Simulation summary

compound, symmetry, system, functional, remark, result
reaction of adsorbed Si2H6 with adsorbed Cl to form adsorbed SiH3SiH2 and HCl on silicon-terminated RhSi(011) (MnP-type structure with b < a < c), -, -, harmonic transition-state theory on RPBE//rev-vdW-DF2, a lower minimum lies just before the saddle; further bonds break past the saddle, "log10 k_fwd (s⁻¹ per site, unit coverages) at 200 °C 0.5; log10 k_fwd (s⁻¹ per site, unit coverages) at 300 °C 2.7; log10 k_fwd (s⁻¹ per site, unit coverages) at 400 °C 4.2"
polar Pca2₁ phase of HfO2 with 6.25 cat.% Al and compensating vacancies on 1.56% of O sites, -, "(001) film at -2% biaxial strain, one quasi-random Hf30Al2O63 cell, single domain, axis 1 the long one and 3 along the polarization as counted from fluorite", r2SCAN, not checked against measurements, elastic tensor component C11 403 GPa; elastic tensor component C22 418 GPa; elastic tensor component C33 439 GPa; elastic tensor component C23 154 GPa; elastic tensor component C13 116 GPa; elastic tensor component C12 183 GPa
c-In2O3, -, "La at the In position (La_In), C2-symmetric In site, neutral, 1e20 defects/cm³", PBEsol (partly with r2SCAN force constants) + T-matrix and Boltzmann transport, the same calculation in r2SCAN missed its lab check, phonon heat conductivity at a temperature of 200 K 18.3 W/(m K); phonon heat conductivity at a temperature of 400 K 8.44 W/(m K); phonon heat conductivity at a temperature of 600 K 5.75 W/(m K)
atomic O adsorbed on α-cristobalite SiO2(101) with 4.9 F per nm², -, coverage 0.61 per nm², ωB97M-V//r2SCAN+rVV10, not checked against measurements; a bond of the surface opens, "adsorption energy E_ads (negative = exothermic) -0.96 eV; adsorption energy per half O2 molecule consumed, free O2 as reference 1.71 eV"
one adsorbed Cu atom at a B-type step (triangular microfacet) of Cu(111) with an alternating Cu–In step edge, -, -, transition-state theory on RPBE with r2SCAN+rVV10's prefactor, "the same calculation in r2SCAN+rVV10 missed its lab check on barriers; the adatom is metastable, as it's lower once it enters or rearranges the surface; the added element's arrangement is assumed; the prefactor is assumed, and may be tenfold off; only a scale, as the barrier is under 3 kT", exchange rate per path for step descent at 100 °C 1.5e+11 s⁻¹; exchange rate per path for step descent at 250 °C 3.2e+11 s⁻¹; exchange rate per path for step descent at 400 °C 4.8e+11 s⁻¹
"free-standing HfO2 slab (parent phase: monoclinic P21/c, orientation: (110), cation layers: 8)", -, with 4 H2O taken up on each face per 38 Å² cell, r2SCAN+rVV10, this method missed its lab check, "surface energy per unit area (mean of both faces, relative to the crystal and free H2O at 0 K) -0.66 J m⁻²; energy of adsorption on the initially bare film, per H2O (negative when energetically favoured) -1.511 eV"
Ce in place of Al at the 180° domain wall on (11-20) in wurtzite AlN, -, "the armchair inversion boundary, charge +1, one defect per 107 Å² of wall, wall moving held flat", LDA on r2SCAN+rVV10 geometries, "not checked against measurements; uncorrected for its images' field, which can attract the wall", "energy barrier for the domain wall to step through the defect in the easier direction 1.512 eV; domain-wall step barrier through the defect, harder direction 1.513 eV; overall activation energy for the domain wall to cross the defect, easier direction 2.060 eV; overall activation energy for the domain wall to cross the defect, harder direction 2.108 eV"
ZnGaInO4, "P2/m, #10", "vacancy on the In sublattice (V_In), Ga and Zn ordered in rows, charge 0, spin 1/2, on the In site with 6 O at a mean 2.19 Å, about C1 symmetry, nucleus: O with 2 Ga at 1.87 to 1.91 Å and 1 Zn at 2.00 Å, 2.76 Å from the atom with the most spin", HSE06, the state is in doubt, "¹⁷O isotropic hyperfine coupling constant -4.00 MHz; oxygen-17 anisotropic hyperfine constant b, defined by A∥ = a + 2b -3.02 MHz; e²qQ/h for ¹⁷O 5.17 MHz; asymmetry of the EFG tensor 0.67; spin density integrated over the atom's Voronoi cell 0.015 electrons; s contribution to the site's PAW-sphere spin magnetisation 0.001 electrons"